Computed values

Pt2Co3Fe5 (P4/mmm, #123)
functional: HISS
theoretical bandgap energy: 0.00 eV

In5Rh2 (C2/m, #12), V_In^{×} (14-fold site), Rh-rich environment, 28 atoms per supercell
functional: r2SCAN meta-GGA
formation energy E_f: 0.68 eV

NiFe7 (P4/mmm, #123), Ru_Fe (site 2 of 3), on 1 of 28 sublattice sites
functional: PBEsol+DMFT
highest long-lived on-site d-electron moment in the paramagnetic (PM) phase: 1.006 μB
highest instantaneous on-site magnetic moment of the d electrons: 2.050 μB

TaSn2VSe8 (P2/m, #10)
functional: r²SCAN+D3(BJ)
electronic DOS in a window of about ±0.4 eV centered on the Fermi energy: 0.405 states/eV per atom
degree of spin polarisation around E_F: 37.80 %
maximum local spin moment: 1.507 μB

RhIr3Nb4 (Pmmm, #47), V_Ir^{×} (next to 4 Ir and 8 Nb), cell size N_atoms = 32
functional: r²SCAN+SOC
electronic DOS in a window of about ±0.4 eV centered on the Fermi energy: 0.824 states/eV per atom

AlNi3La2Ge4 (P-4m2, #115), Ga_Ge (site 1 of 3), with 12.5% gallium
functional: r2SCAN meta-GGA
a: 4.160 Å
c lattice constant: 10.21 Å
average distance from the impurity site to the 4 nearest atoms: 2.428 Å
atomic volume change ΔΩ/Ω_0: -0.029 %

InSeO3F(100) slab (P2_1/m, #11), 8.4-Å-thick slab
functional: HSE03
theoretical bandgap energy: 3.88 eV

Sc5As4Se (I4/m), (110) surface, 6.0 Å film
functional: HSE06 hybrid DFT
theoretical bandgap energy: 0.00 eV

YLaSbO2 (I4mm, #107)
functional: r²SCAN+D3(BJ)-ATM
electronic DOS in a window of about ±0.4 eV centered on the Fermi energy: 0.153 states/eV per atom

Hf8CN4 (R-3m), Zr substituting for Hf (3-fold site), 1 in 32
functional: DFT (PBEsol)
substitutional energy: -0.11 eV

NbZr4N4(100) slab (I4/m, #87), 14.1-Å-thick slab
functional: HSE06 hybrid DFT
theoretical bandgap energy: 0.00 eV

AlCuTi(11-20) slab (P-6m2, #187), 4.2-Å-thick slab
functional: DFT-LDA
remark: doubtful: it includes the strain energy of another functional's geometry
surface formation energy: 1.99 J/m^2

AlGa4InSb6 (Pm, #6), Sb_Ga^{×} (site 2 of 4), 24-atom cell, μ_i = μ_i(pure element)
functional: MACE-MPA-0 (machine-learned potential)
formation energy E_f: 1.00 eV

InCs2Cl5 (I4mm, #107), V_Cl^{×} (1-fold site), cell size N_atoms = 32
functional: r2SCAN meta-GGA
mean radial displacement of the defect's first coordination shell (positive outward): -0.498 Å
displacement d_max of the most displaced host atom: 0.498 Å

4H-tin disulfide, Li_Sn, on 1 of 8 sublattice sites
functional: r²SCAN+rVV10
a: 3.670 Å
c lattice constant: 11.55 Å
average distance from the impurity site to the 6 nearest atoms: 2.548 Å
atomic volume change ΔΩ/Ω_0: -2.853 %

PdTiMg (P4/nmm, #129), Pd_Ti^{×}, cell size N_atoms = 54
functional: DFT (PBEsol)
electronic DOS in a window of about ±0.4 eV centered on the Fermi energy: 0.594 states/eV per atom

TiCo5 (Cmmm), (100) surface, 5.2 Å film
functional: MACE-MPA-0 (machine-learned potential)
surface formation energy: 2.59 J/m^2

V2Mo2S5Te3 (P3m1, #156), neutral vanadium-on-Mo antisite (next to 6 Te), cell size N_atoms = 36
functional: PBEsol+DMFT
highest long-lived on-site d-electron moment in the paramagnetic (PM) phase: 0.664 μB
highest instantaneous on-site magnetic moment of the d electrons: 1.954 μB

corundum-type vanadium sesquioxide, Mg_V, on 1 of 16 sublattice sites
functional: r2SCAN meta-GGA
a: 4.971 Å
c lattice constant: 13.97 Å
average distance from the impurity site to the 6 nearest atoms: 2.084 Å
atomic volume change ΔΩ/Ω_0: -0.417 %

cubic AlNaCs2F6(110) slab, 12.1-Å-thick slab
functional: DFT (PBEsol)
VBM depth below vacuum: 7.11 eV

Zn4SnGe3N8 (P1)
functional: GAM
theoretical bandgap energy: 1.69 eV

HgCaBr2 (R-3m, #166)
functional: MS-PBEl
directionally averaged hole effective mass (harmonic mean): 1.749 m0

Bi3CuO6(110) slab (P2/m, #10), 12.6-Å-thick slab
functional: vdW-DF2
theoretical bandgap energy: 0.36 eV

ScRbTe2(11-20) slab (R-3m, #166), 10.6-Å-thick slab
functional: r2SCAN meta-GGA
theoretical bandgap energy: 1.23 eV